DFT results

| compound | system | functional | remark | CTL (+1/0) relative to the m-HfO2 VBM [eV] |
|---|---|---|---|---|
| near-interface V_O, monoclinic HfO2(001) on amorphous SiO2 | within monoclinic HfO2, 0.2 Å away from interface no. 1 | HISS | one site in one model; a metastable level in HSE06; the same calculation in HSE06 missed its lab check | 3.30 |